When the α-Bi2Pd (001) surface (thickness t = 16.8 Å) is calculated with r2SCAN meta-GGA (remark: doubtful: it includes the strain energy of another functional's geometry), the E_surf is 0.43 J/m^2. When Te substituting for I (11-fold site) in BaI2 [P-62m] (5.56% Te) is calculated with PBE0, the calculated E_gap (HOMO-LUMO) is 2.245 eV, the net spin magnetisation per cell is 1 μ_B and the highest spin magnetic moment among all atomic sites is 0.431 μ_B.